DFT results

InBaSb (Pnma), Ge atom occupying a Sb lattice site (GeSb), 1 out of 8; AM05 (remark: doubtful: it includes the strain energy of another functional's geometry); substitution energy: 0.78 eV
Zr$_4$BTe$_4$ (C2/m), (010) slab, 5.6 Å thick film; N12; density of states within about 0.2 eV of the Fermi level: 0.466 states/eV per atom
CaLiSb (Pnma), (001) slab, 4.1 Å thick film; DFT-r2SCAN; surface energy: 0.67 J/m2
Ga4S3Te3 (Cm), sheet, 2 layers; r2SCAN+D3(BJ) (remark: doubtful); work function: 5.00 eV
SnFeMn$_2$ (F$\bar{4}$3m), (110) slab, 6.3 Å thick film; r2SCAN+rVV10; magnetic moment: 2.61 μB/atom
AsP$_3$, 2D form; HSE12s (remark: doubtful); ionization potential: 6.35 eV
AlNiSc$_2$, (110) slab, roughly 9 Å in thickness, outermost Al sites occupied by Ga; DFT-HSE06; calculated band gap: 0.00 eV
PdTi$_5$ (P4/mmm), (110) slab, 8.2 Å thick film; BLYP (remark: doubtful: it includes the strain energy of another functional's geometry); surface energy: 1.24 J/m2
RuHf$_2$Ge$_2$ (P4/mbm); DFT-PBEsol; bulk modulus: 177 GPa
Al₉CuMoW (P312, no. 149), tin replacing aluminum (SnAl) (site 4 of 4), 1-in-27 replacement; r2SCAN+D3(BJ); density of states within about 0.4 eV of the Fermi level: 0.430 states/eV per atom
MgH$_2$OCl$_2$ (Pnma), (001) slab, 5.6 Å thick film; PBEsol+D3(BJ); electron affinity: 1.34 eV
MnFe8Pt3 (Cmmm), neutral Pt vacancy (next to 10 Fe and 2 Mn), 24-atom cell; DFT-PBEsol (remark: not the ground state); mean outward shift of the defect site's first shell of neighbours: -0.050 Å; largest shift of a host atom: 0.104 Å